1. gaseous Cu(NEt2), name: (diethylamido)copper: binary-encounter-Bethe (BEB) theory on G0W0 levels//ωB97X-D3(BJ) (remark: not checked against measurements) σ_ion (total, electron impact, 8 eV) 0.212 Å², σ_ion (total, electron impact, 10 eV) 0.685 Å², σ_ion (total, electron impact, 12 eV) 1.44 Å², σ_ion (total, electron impact, 15 eV) 3.45 Å², σ_ion (total, electron impact, 20 eV) 7.41 Å², σ_ion (total, electron impact, 30 eV) 13.1 Å²
2. gaseous AlH(OH2), name: aquahydridoaluminium: binary-encounter-Bethe (BEB) theory on G0W0 levels//ωB97X-D3(BJ) (remark: not checked against measurements; a structure keeps a stray imaginary mode) σ_ion (total, electron impact, 8 eV) 0.481 Å², σ_ion (total, electron impact, 10 eV) 1.55 Å², σ_ion (total, electron impact, 12 eV) 2.46 Å², σ_ion (total, electron impact, 15 eV) 3.76 Å², σ_ion (total, electron impact, 20 eV) 5.32 Å², σ_ion (total, electron impact, 30 eV) 6.96 Å²
3. gaseous Ru(CO)4(NCMe), name: (acetonitrile)tetracarbonylruthenium: binary-encounter-Bethe (BEB) theory on G0W0 levels//ωB97X-D3(BJ) (remark: not checked against measurements) σ_ion (total, electron impact, 8 eV) 0.179 Å², σ_ion (total, electron impact, 10 eV) 1.08 Å², σ_ion (total, electron impact, 12 eV) 2.18 Å², σ_ion (total, electron impact, 15 eV) 3.75 Å², σ_ion (total, electron impact, 20 eV) 8.56 Å², σ_ion (total, electron impact, 30 eV) 16.2 Å²
4. gaseous Ni(C2H4)(CO), name: carbonyl(ethylene)nickel: binary-encounter-Bethe (BEB) theory on G0W0 levels//ωB97X-D3(BJ) (remark: not checked against measurements) σ_ion (total, electron impact, 8 eV) 0.0893 Å², σ_ion (total, electron impact, 10 eV) 0.688 Å², σ_ion (total, electron impact, 12 eV) 1.34 Å², σ_ion (total, electron impact, 15 eV) 2.46 Å², σ_ion (total, electron impact, 20 eV) 4.93 Å², σ_ion (total, electron impact, 30 eV) 8.78 Å²
5. gaseous InMe(tBu), name: (tert-butyl)(methyl)indium: binary-encounter-Bethe (BEB) theory on G0W0 levels//ωB97X-D3(BJ) (remark: not checked against measurements) σ_ion (total, electron impact, 8 eV) 0.257 Å², σ_ion (total, electron impact, 10 eV) 0.986 Å², σ_ion (total, electron impact, 12 eV) 1.77 Å², σ_ion (total, electron impact, 15 eV) 3.98 Å², σ_ion (total, electron impact, 20 eV) 8.54 Å², σ_ion (total, electron impact, 30 eV) 14.8 Å²
6. gaseous ZnMe(NiPr2), name: (diisopropylamido)(methyl)zinc: binary-encounter-Bethe (BEB) theory on G0W0 levels//ωB97X-D3(BJ) (remark: not checked against measurements) σ_ion (total, electron impact, 8 eV) 0.0837 Å², σ_ion (total, electron impact, 10 eV) 0.488 Å², σ_ion (total, electron impact, 12 eV) 1.20 Å², σ_ion (total, electron impact, 15 eV) 3.76 Å², σ_ion (total, electron impact, 20 eV) 9.36 Å², σ_ion (total, electron impact, 30 eV) 17.6 Å²
7. gaseous SnH(NMe2)2, name: bis(dimethylamido)hydridotin: binary-encounter-Bethe (BEB) theory on G0W0 levels//ωB97X-D3(BJ) (remark: not checked against measurements) σ_ion (total, electron impact, 8 eV) 0.142 Å², σ_ion (total, electron impact, 10 eV) 0.971 Å², σ_ion (total, electron impact, 12 eV) 2.10 Å², σ_ion (total, electron impact, 15 eV) 4.42 Å², σ_ion (total, electron impact, 20 eV) 9.48 Å², σ_ion (total, electron impact, 30 eV) 16.5 Å²
8. gaseous Ru(Me-amd)(CO)2, name: dicarbonyl(N,N'-dimethylacetamidinato)ruthenium: binary-encounter-Bethe (BEB) theory on G0W0 levels//ωB97X-D3(BJ) (remark: not checked against measurements) σ_ion (total, electron impact, 8 eV) 0.0905 Å², σ_ion (total, electron impact, 10 eV) 0.924 Å², σ_ion (total, electron impact, 12 eV) 2.34 Å², σ_ion (total, electron impact, 15 eV) 4.80 Å², σ_ion (total, electron impact, 20 eV) 10.7 Å², σ_ion (total, electron impact, 30 eV) 19.3 Å²
9. gaseous CoCp(N2), name: (cyclopentadienyl)(dinitrogen)cobalt: binary-encounter-Bethe (BEB) theory on Hartree-Fock orbitals with an ωB97M-V threshold (remark: not checked against measurements) σ_ion (total, electron impact, 8 eV) 0.129 Å², σ_ion (total, electron impact, 10 eV) 0.906 Å²
10. gaseous CoCp(vtms), name: (cyclopentadienyl)(vinyltrimethylsilane)cobalt: binary-encounter-Bethe (BEB) theory on G0W0 levels//ωB97X-D3(BJ) (remark: not checked against measurements) σ_ion (total, electron impact, 8 eV) 0.0964 Å², σ_ion (total, electron impact, 10 eV) 0.863 Å², σ_ion (total, electron impact, 12 eV) 2.26 Å², σ_ion (total, electron impact, 15 eV) 5.65 Å², σ_ion (total, electron impact, 20 eV) 12.9 Å², σ_ion (total, electron impact, 30 eV) 23.6 Å²
11. gaseous Zr(MeCp)(OMe), name: methoxo(methylcyclopentadienyl)zirconium: binary-encounter-Bethe (BEB) theory on G0W0 levels//ωB97X-D3(BJ) (remark: not checked against measurements) σ_ion (total, electron impact, 8 eV) 1.14 Å², σ_ion (total, electron impact, 10 eV) 2.48 Å², σ_ion (total, electron impact, 12 eV) 4.18 Å², σ_ion (total, electron impact, 15 eV) 7.10 Å², σ_ion (total, electron impact, 20 eV) 12.6 Å², σ_ion (total, electron impact, 30 eV) 20.0 Å²
12. gaseous Zn(NHMe), name: (methylamido)zinc: binary-encounter-Bethe (BEB) theory on G0W0 levels//ωB97X-D3(BJ) (remark: not checked against measurements) σ_ion (total, electron impact, 8 eV) 0.0217 Å², σ_ion (total, electron impact, 10 eV) 0.527 Å², σ_ion (total, electron impact, 12 eV) 1.11 Å², σ_ion (total, electron impact, 15 eV) 2.09 Å², σ_ion (total, electron impact, 20 eV) 3.90 Å², σ_ion (total, electron impact, 30 eV) 6.47 Å²
13. gaseous SnMe3(NC4H8), name: trimethyl(pyrrolidino)tin: binary-encounter-Bethe (BEB) theory on G0W0 levels//ωB97X-D3(BJ) (remark: not checked against measurements) σ_ion (total, electron impact, 8 eV) 0.0180 Å², σ_ion (total, electron impact, 10 eV) 0.412 Å², σ_ion (total, electron impact, 12 eV) 1.47 Å², σ_ion (total, electron impact, 15 eV) 4.50 Å², σ_ion (total, electron impact, 20 eV) 11.0 Å², σ_ion (total, electron impact, 30 eV) 20.0 Å²
14. gaseous SbH(NEtMe)2, name: bis(ethylmethylamido)hydridoantimony: binary-encounter-Bethe (BEB) theory on Hartree-Fock orbitals with an ωB97M-V threshold (remark: not checked against measurements) σ_ion (total, electron impact, 8 eV) 0.0712 Å², σ_ion (total, electron impact, 10 eV) 0.596 Å², σ_ion (total, electron impact, 12 eV) 1.62 Å², σ_ion (total, electron impact, 15 eV) 3.85 Å², σ_ion (total, electron impact, 20 eV) 9.27 Å², σ_ion (total, electron impact, 30 eV) 17.4 Å²
15. gaseous W(C6H6)(CO)3, name: (benzene)tricarbonyltungsten: binary-encounter-Bethe (BEB) theory on Hartree-Fock orbitals with an ωB97M-V threshold (remark: not checked against measurements) σ_ion (total, electron impact, 8 eV) 0.402 Å²